Calculated properties

ordered Zr0.125Ti0.875Se in Cm by PBEsol => atomic volume 17.2 A^3/atom
Pd3SSeTl2 in R3m by PBEsol => atomic volume 19.8 A^3/atom
ordered Sr0.75Ca0.25O3 in C2 by MACE-MPA-0 (machine-learned potential) => atomic volume 14.2 A^3/atom
CdGePt in Pnma by PBEsol => atomic volume 17.5 A^3/atom
GeMg2P4Pb in I-4 by PBEsol => atomic volume 24.0 A^3/atom
Fe2Co3Ge in P-3m1 by PBEsol => atomic volume 11.2 A^3/atom
Ag2Si2Zn in C2/m by HSE06 => atomic volume 18.1 A^3/atom
CuGa2LaMg in I-4m2 by r2SCAN => atomic volume 20.4 A^3/atom
Ti5Co4Cu in P4/mmm by r²SCAN+rVV10 => atomic volume 13.4 A^3/atom
GeLaMg2Sn in I4mm by PET-MAD-S 1.6 (machine-learned potential) => atomic volume 24.4 A^3/atom
FeO3Sc in Pnma by r2SCAN => atomic volume 10.3 A^3/atom
BiTe2Y3 in C2/m by HSE06 => atomic volume 29.7 A^3/atom
PtNi2Si4 in R-3m by PBEsol => atomic volume 13.5 A^3/atom
ordered CaAs0.25P1.75 in Cm by MACE-MPA-0 (machine-learned potential) => atomic volume 20.9 A^3/atom
C4MoSi3 in Cm by r2SCAN => atomic volume 11.0 A^3/atom
C3Si2W in Imm2 by r²SCAN+SOC => atomic volume 11.2 A^3/atom